Simulation summary

Crystal  Case  Method  Remark  Result
Mo/Co(2 ML)/Cu(100) (single adatom, pseudomorphic film)  -  transition-state theory on r2SCAN+rVV10 with PBEsol's prefactor  not checked against measurements; functionals disagree on its spin; the added element's arrangement is assumed; the prefactor is assumed, and may be tenfold off  rate per path of exchange with a surface atom (25 °C) 0.00031 s⁻¹; rate per path of exchange with a surface atom (100 °C) 0.45 s⁻¹; rate per path of exchange with a surface atom (250 °C) 1800 s⁻¹; rate per path of exchange with a surface atom (400 °C) 180000 s⁻¹
the gas-phase reaction V(NEtMe)4 + H2O → V(NEtMe)3(OH) + HNEtMe  -  r2SCAN-D4//PBE0-D3(BJ)  not checked against measurements; the barrier from the reactants' complex may be much higher  activation enthalpy at 298 K (one step, from separated reactants) 0.5 kJ/mol
water-solvated Ga(OH)2(H2O)-OSn(OH)3  dash indicates the target bond, before onset of attack  B3LYP-D4/C-PCM  -  Ga-O distance (bond to the leaving group) 1.844 Å
In2O3 (Ia-3) doped with tin to 9.5×10²⁰ cm⁻³ (3.12% of the indium sites)  neutral dopant in a periodic supercell, site coordinated by 6 O, undoped r2SCAN lattice parameters, site symmetry -3, without SOC  LAK on r2SCAN geometries  the same calculation in HSE06 missed its lab check; another form is close in energy, and other methods may prefer it  rise of the absorption edge (undoped host with as many electrons in rigid bands) 1.184 eV; optical effective mass (undoped host with as many electrons in rigid bands) 0.392 m_e; unscreened plasma energy (undoped host with as many electrons in rigid bands) 1.83 eV
amorphous Si3N4 with 4.3 NH2 and 4.3 NH per nm²  reaction C2F3O2* + H2 → CF3COOH + H* at a full inhibitor layer of CF3COOH (bound by CF3COOH + NH2* → C2O2F3* + NH3; 3.4 per nm²), 1.16 nm² cell, gas at 10 Pa  transition-state theory on r2SCAN+rVV10  this method missed its lab check on layers' densities and losses; its edge-sharing tetrahedra may be unusually reactive; one patch of a glass that a learned potential made; the loss may only thin the layer; the slab has a lower form  log10 of the net rate per site in s⁻¹, ignoring competing reactions (150 °C) -20.8; log10 of the net rate per site in s⁻¹, ignoring competing reactions (250 °C) -16.3; log10 of the net rate per site in s⁻¹, ignoring competing reactions (350 °C) -13.3; log10 of the net rate per site in s⁻¹, ignoring competing reactions (450 °C) -11.2
otherwise H-covered Si(110)  reaction AsH2C(CH3)3(g) → AsHC(CH3)3* + H* (dissociative adsorption) at two bonded surface atoms (bare Si and bare Si), 1.25 nm² cell  transition-state theory on HSE06-D3(BJ)//r2SCAN+rVV10 with a CCSD(T) cluster correction  r2SCAN+rVV10 missed its lab check on barriers  log10 of the rate constant of crossing the barrier in s⁻¹ (from the adsorbed state, 400 °C) 8.1; log10 of the rate constant of crossing the barrier in s⁻¹ (from the adsorbed state, 600 °C) 9.3; log10 of the rate constant of crossing the barrier in s⁻¹ (from the adsorbed state, 800 °C) 10.0; log10 of the rate constant of crossing the barrier in s⁻¹ (from the adsorbed state, 1000 °C) 10.5
the aqueous oxidation of the Ge-Ge bond of Ge(GeH3)2F-GeH3 (a cluster model of germanium) by H2O2  3 further explicit waters, etchant at 1 mol/L, multistep oxidation  ωB97M-V/C-PCM//B3LYP-D4  this method missed its lab check; the change with temperature is unreliable; ωB97M-V's barriers for Ge and SiGe are far above those from measured etch rates  log10 of the Eyring rate per bond in s⁻¹ (80 °C, 1 mol/L of etchant) -8.9
a free-standing (001) film of 2 cation layers cut from polar orthorhombic (Pca21) ZrO2  polar axis c, with 2 H2O taken up on each face per 27 Å² cell, faces named by its polarization as cut  r2SCAN+rVV10  not checked against measurements; the film left that phase as it relaxed, and what it became depends on the search; sensitive to the arrangement of H  vacuum level at the polarization's positive face minus that at its negative face 0.00 eV